Computed values

Q: What does LDA give for FeCo2Ni (space group P4/mmm) (remark: doubtful: it includes the strain energy of another functional's geometry)?
A: The formation energy per atom is 0.00 eV per atom.

Task: estimate the PET-OMat-S (machine-learned potential) result for BaTaAu4Al4 (space group P4mm).
Answer: compression modulus 81 GPa

Task: estimate the PBEsol result for ordered Mg0.5Zn0.5O (space group P3m1) (remark: doubtful: it includes the strain energy of another functional's geometry).
Answer: E − E(P4/mmm) 4.16 meV atom⁻¹

Q: What does r2SCAN give for TiW (space group P2_1/m) (+0.5% biaxial strain in the (001) plane)?
A: The calculated electronic band gap is 0.00 eV.

Q: What does PBEsol give for PtAu (space group P-6m2) (remark: doubtful)?
A: The density of states within about 0.2 eV of the Fermi energy is 0.512 states/eV per atom.

Task: estimate the MS2 result for Ti3MoN2 (space group Imm2) (+1.5% uniaxial strain along [010], other dimensions held).
Answer: density of states within about 0.2 eV of the Fermi energy 0.719 states/eV per atom

Q: What does HSE06@PBE give for a sheet of WSeTe (-2.4% biaxial strain in its plane)?
A: The electron affinity (EA) is 3.11 eV.

Q: What does HSE06@PBE give for LiBiO3 (space group R-3c) (-1% biaxial strain in the (0001) plane)?
A: The calculated minimum vertical band gap is 1.834 eV.
As measured, unstrained LiBiO3 (Pccn) has an optical gap of 1.7 eV (diffuse reflectance).